harmonic transition-state theory on r2SCAN+rVV10//rev-vdW-DF2 run on surface reaction cyclo[C(O)CHCH2CHCHCHCHCH](ads) → cyclo[C(O)CCH2CHCHCHCHCH](ads) + H(ads) on Rh(100) (remark: the same calculation in rev-vdW-DF2 missed its lab check on barriers) finished: log10 of the forward rate constant in s⁻¹ (200 °C) = 4.1, log10 of the forward rate constant in s⁻¹ (300 °C) = 5.7, log10 of the forward rate constant in s⁻¹ (400 °C) = 6.8, log10 of the backward rate constant in s⁻¹ (300 °C, per site at unit coverages) = 7.9
harmonic transition-state theory on r2SCAN+rVV10//rev-vdW-DF2 run on elementary step CCCHC(CF2)O* → CCCHC(CF)O* + F* on the Al/Cu-terminated θ-CuAl2(101) surface (remark: the same calculation in rev-vdW-DF2 missed its lab check on barriers) finished: log10 of the forward rate constant in s⁻¹ (200 °C) = 9.3, log10 of the forward rate constant in s⁻¹ (300 °C) = 9.8, log10 of the forward rate constant in s⁻¹ (400 °C) = 10.1, log10 of the backward rate constant in s⁻¹ (300 °C, per site at unit coverages) = -8.4
harmonic transition-state theory on optB88-vdW//rev-vdW-DF2 run on decomposition of surface-bound SiH4 to surface-bound SiH3 and H on Si-terminated CoSi2(111) bearing a Cp precoverage of 4.0 per nm², 1.49 nm² cell (remark: the same calculation in rev-vdW-DF2 missed its lab check on clean surfaces' barriers; the layer has a lower arrangement that the search missed; the barrier may be too high, as the path starts above the reactants' lowest state; the saddle has no imaginary mode on a rigid slab; the layer rearranges into a higher form than its reference, and a lower one may exist; DFT didn't follow the whole path) finished: log10 of the forward rate constant in s⁻¹ (200 °C) = 6.3, log10 of the forward rate constant in s⁻¹ (300 °C) = 7.1, log10 of the forward rate constant in s⁻¹ (400 °C) = 7.7, log10 of the reaction probability per collision from the gas (300 °C, if the layer doesn't block it) = -3.9
harmonic transition-state theory on optB88-vdW//rev-vdW-DF2 run on dissociation of SiHI2* into SiHI* and I* on the Si-terminated HfSi(210) surface (lattice parameters b < c < a) (remark: the same calculation in rev-vdW-DF2 missed its lab check on barriers; an adsorbate has partly split) finished: log10 of the forward rate constant in s⁻¹ (200 °C) = 11.0, log10 of the forward rate constant in s⁻¹ (300 °C) = 11.2, log10 of the forward rate constant in s⁻¹ (400 °C) = 11.4
harmonic transition-state theory on r2SCAN+rVV10//rev-vdW-DF2 run on dissociation of adsorbed Hf(NH3)F2 into adsorbed Hf(NH2)F2 and H on the Hf/N-terminated HfN(100) surface (remark: the same calculation in rev-vdW-DF2 missed its lab check on barriers; the barrier may be too low, as DFT didn't follow the whole path) finished: log10 of the forward rate constant in s⁻¹ (200 °C) = 7.6, log10 of the forward rate constant in s⁻¹ (300 °C) = 8.3, log10 of the forward rate constant in s⁻¹ (400 °C) = 8.9, log10 of the backward rate constant in s⁻¹ (300 °C, per site at unit coverages) = -3.2
harmonic transition-state theory on optB88-vdW//rev-vdW-DF2 run on *RuCl4 + *H → *RuCl3 + *HCl on the mixed Al/Ru-terminated RuAl(110) surface (remark: the same calculation in rev-vdW-DF2 missed its lab check on barriers; only an estimate, as no saddle converged) finished: log10 of the forward rate constant in s⁻¹ (200 °C, per site at unit coverages) = -9.6, log10 of the forward rate constant in s⁻¹ (300 °C, per site at unit coverages) = -5.2, log10 of the forward rate constant in s⁻¹ (400 °C, per site at unit coverages) = -2.1, log10 of the backward rate constant in s⁻¹ (300 °C, per site at unit coverages) = 10.5
harmonic transition-state theory on RPBE//rev-vdW-DF2 run on reaction CH3C(CH2)CH2* → tmm* + H* on Al-terminated NiAl(100), tmm: trimethylenemethane finished: log10 of the forward rate constant in s⁻¹ (200 °C) = 5.8, log10 of the forward rate constant in s⁻¹ (300 °C) = 7.1, log10 of the forward rate constant in s⁻¹ (400 °C) = 8.0, log10 of the backward rate constant in s⁻¹ (300 °C, per site at unit coverages) = 1.6
harmonic transition-state theory on RPBE//rev-vdW-DF2 run on Ru(acac)3* → Ru(CH3C(O)CHC(CH2)O)(acac)2* + H* on Zn-modified Ru(0001) (Zn coverage 15.7 nm⁻²), 1.59 nm² cell, acac: acetylacetonate (remark: may be too fast, as any rise to the separated fragments isn't counted; the reactant is unbound in this method, so this means little) finished: log10 of the forward rate constant in s⁻¹ (200 °C) = -18.6, log10 of the forward rate constant in s⁻¹ (300 °C) = -13.2, log10 of the forward rate constant in s⁻¹ (400 °C) = -9.4
harmonic transition-state theory on RPBE//rev-vdW-DF2 run on the reaction MoO2* → MoO* + O* on Mo(110) precovered with 7.1 C per nm², 1.12 nm² cell (remark: the surface itself rearranges; the layer has a lower arrangement that the search missed; the search may have missed a lower arrangement of the layer; may include a further rebuilding of the surface) finished: log10 of the forward rate constant in s⁻¹ (200 °C) = -0.2, log10 of the forward rate constant in s⁻¹ (300 °C) = 2.1, log10 of the forward rate constant in s⁻¹ (400 °C) = 3.8
harmonic transition-state theory on r2SCAN+rVV10//rev-vdW-DF2 run on dissociation of adsorbed SiF2CH3 into adsorbed SiFCH3 and F on Pt(111) (remark: the same calculation in rev-vdW-DF2 missed its lab check on barriers) finished: log10 of the forward rate constant in s⁻¹ (200 °C) = -4.5, log10 of the forward rate constant in s⁻¹ (300 °C) = -1.5, log10 of the forward rate constant in s⁻¹ (400 °C) = 0.6, log10 of the backward rate constant in s⁻¹ (300 °C, per site at unit coverages) = 10.8
harmonic transition-state theory on r2SCAN+rVV10//rev-vdW-DF2 run on SiH3CH3(a) → SiH2CH3(a) + H(a) on Si-terminated Mo3Si(110) predosed to a coverage of 17.7 F atoms/nm², 1.35 nm² cell (remark: the same calculation in rev-vdW-DF2 missed its lab check on clean surfaces' barriers; the surface itself rearranges; the layer rearranges into a higher form than its reference, and a lower one may exist) finished: log10 of the forward rate constant in s⁻¹ (200 °C) = -20.4, log10 of the forward rate constant in s⁻¹ (300 °C) = -14.9, log10 of the forward rate constant in s⁻¹ (400 °C) = -11.0, log10 of the reaction probability per collision from the gas (300 °C, if the layer doesn't block it) = -27.7
harmonic transition-state theory on optB88-vdW//rev-vdW-DF2 run on adsorbed CH3CHCH → adsorbed CH3CCH + adsorbed H on η2-CuAl(001) with Al/Cu termination, lattice axes labelled so that b < c < a (remark: the same calculation in rev-vdW-DF2 missed its lab check on barriers) finished: log10 of the forward rate constant in s⁻¹ (200 °C) = 3.7, log10 of the forward rate constant in s⁻¹ (300 °C) = 5.2, log10 of the forward rate constant in s⁻¹ (400 °C) = 6.3, log10 of the backward rate constant in s⁻¹ (300 °C, per site at unit coverages) = 4.8
harmonic transition-state theory on rev-vdW-DF2 run on fragmentation of adsorbed Al(CH2CHCH2)(C2H5)2 into Al(C2H5)2 and CH2CHCH2 adspecies on Al-terminated Ni2Al3(10-11) (remark: this method missed its lab check on barriers) finished: log10 of the forward rate constant in s⁻¹ (200 °C) = 12.5, log10 of the forward rate constant in s⁻¹ (300 °C) = 12.5, log10 of the forward rate constant in s⁻¹ (400 °C) = 12.6, log10 of the backward rate constant in s⁻¹ (300 °C, per site at unit coverages) = 8.5, log10 of the reaction probability per collision from the gas (300 °C) = 0.0
harmonic transition-state theory on RPBE//rev-vdW-DF2 run on the reaction SiHCl3* → SiHCl2* + Cl* on Si-terminated tetragonal MoSi2(112) precovered with 2.4 (CH3)3CN per nm², 1.65 nm² cell (remark: the barrier may be too low, as DFT didn't follow the whole path; the reactant is unbound in this method, so this means little) finished: log10 of the forward rate constant in s⁻¹ (200 °C) = -14.5, log10 of the forward rate constant in s⁻¹ (300 °C) = -9.9, log10 of the forward rate constant in s⁻¹ (400 °C) = -6.7
harmonic transition-state theory on r2SCAN+rVV10//rev-vdW-DF2 run on hydrogen transfer from adsorbed Ta(CH3)3(NH2)Cl2 to the N-terminated ε-TaN(10-11) surface to form adsorbed Ta(CH3)3(NH)Cl2 (remark: the same calculation in rev-vdW-DF2 missed its lab check on barriers; a bond is so stretched that an adsorbate may be little more than its pieces; a pose with a barely broken bond is lower) finished: log10 of the forward rate constant in s⁻¹ (200 °C) = -9.1, log10 of the forward rate constant in s⁻¹ (300 °C) = -5.1, log10 of the forward rate constant in s⁻¹ (400 °C) = -2.3
harmonic transition-state theory on optB88-vdW//rev-vdW-DF2 run on reaction SiH3CH3* → CH3* + SiH3* on Si-terminated PtSi(011) (axes b < a < c) precovered with 5.1 F per nm², 1.58 nm² cell (remark: the same calculation in rev-vdW-DF2 missed its lab check on clean surfaces' barriers; it may split as it lands) finished: log10 of the forward rate constant in s⁻¹ (200 °C) = -10.3, log10 of the forward rate constant in s⁻¹ (300 °C) = -6.4, log10 of the forward rate constant in s⁻¹ (400 °C) = -3.7
harmonic transition-state theory on r2SCAN+rVV10//rev-vdW-DF2 run on TaBr5(a) → TaBr4(a) + Br(a) on Si-terminated TaSi2(10-12) predosed to a coverage of 6.5 I atoms/nm², 1.53 nm² cell (remark: the same calculation in rev-vdW-DF2 missed its lab check on clean surfaces' barriers; the surface itself rearranges; an adsorbed state may be short-lived; the layer rearranges into a higher form than its reference, and a lower one may exist; the search may have missed a lower arrangement of the layer; only an estimate, as no saddle converged; may be too fast, as any rise to the separated fragments isn't counted) finished: log10 of the forward rate constant in s⁻¹ (200 °C) = -3.5, log10 of the forward rate constant in s⁻¹ (300 °C) = -0.6, log10 of the forward rate constant in s⁻¹ (400 °C) = 1.4
harmonic transition-state theory on optB88-vdW//rev-vdW-DF2 run on reaction Ti(CH3)2Cp2* → Ti(CH3)Cp2* + CH3* on Si-terminated C54-TiSi2(111) precovered with 5.5 I per nm², 1.82 nm² cell (remark: the same calculation in rev-vdW-DF2 missed its lab check on clean surfaces' barriers; the surface itself rearranges; no saddle, and the path may rise further; may be too fast, as any rise to the separated fragments isn't counted) finished: log10 of the forward rate constant in s⁻¹ (200 °C) = 9.5, log10 of the forward rate constant in s⁻¹ (300 °C) = 9.9, log10 of the forward rate constant in s⁻¹ (400 °C) = 10.2
harmonic transition-state theory on rev-vdW-DF2 run on reaction TiBr4* + Al* → TiBr3* + AlBr* on Al-terminated γ-TiAl(110) precovered with 17.5 Al per nm², 1.37 nm² cell (remark: this method missed its lab check on clean surfaces' barriers; may be too fast, as any rise to the separated fragments isn't counted) finished: log10 of the forward rate constant in s⁻¹ (200 °C, per site at unit coverages) = 8.7, log10 of the forward rate constant in s⁻¹ (300 °C, per site at unit coverages) = 9.5, log10 of the forward rate constant in s⁻¹ (400 °C, per site at unit coverages) = 10.0
harmonic transition-state theory on RPBE//rev-vdW-DF2 run on reaction Al(CH3CH(CH2)CH3)2(CH3)* → Al(CH3CH(CH2)CH3)2* + CH3* on Al-terminated D023-ZrAl3(110) finished: log10 of the forward rate constant in s⁻¹ (200 °C) = 13.0, log10 of the forward rate constant in s⁻¹ (300 °C) = 13.0, log10 of the forward rate constant in s⁻¹ (400 °C) = 12.9, log10 of the backward rate constant in s⁻¹ (300 °C, per site at unit coverages) = 9.6, log10 of the reaction probability per collision from the gas (300 °C) = -7.4
harmonic transition-state theory on r2SCAN+rVV10//rev-vdW-DF2 run on reaction AlH(EtCp)* → Al(EtCp)* + H* on Al/Co-terminated CoAl(110) (remark: the same calculation in rev-vdW-DF2 missed its lab check on barriers; an adsorbate's ring lies on the surface, and has nearly left its metal; the slab's lower magnetic state isn't used) finished: log10 of the forward rate constant in s⁻¹ (200 °C) = 12.8, log10 of the forward rate constant in s⁻¹ (300 °C) = 12.9, log10 of the forward rate constant in s⁻¹ (400 °C) = 12.9
harmonic transition-state theory on RPBE//rev-vdW-DF2 run on Ir(111) surface step CH3CH(CH3)OH(a) → CH3CH(CH2)OH(a) + H(a) (1.9 MeCp/nm² preadsorbed), 1.61 nm² cell (remark: may be too fast, as any rise to the separated fragments isn't counted; the reactant is unbound in this method, so this means little) finished: log10 of the forward rate constant in s⁻¹ (200 °C) = -2.0, log10 of the forward rate constant in s⁻¹ (300 °C) = 0.4, log10 of the forward rate constant in s⁻¹ (400 °C) = 2.0
harmonic transition-state theory on r2SCAN+rVV10//rev-vdW-DF2 run on hydrogen loss from adsorbed CH3CH2CH3 (CH3CH2CH3* → CH3CHCH3* + H*) on the Ni/Si-terminated NiSi(010) slab with bulk axes b < a < c (remark: the same calculation in rev-vdW-DF2 missed its lab check on barriers) finished: log10 of the forward rate constant in s⁻¹ (200 °C) = 1.2, log10 of the forward rate constant in s⁻¹ (300 °C) = 3.1, log10 of the forward rate constant in s⁻¹ (400 °C) = 4.4, log10 of the backward rate constant in s⁻¹ (300 °C, per site at unit coverages) = -3.1, log10 of the reaction probability per collision from the gas (300 °C) = -9.1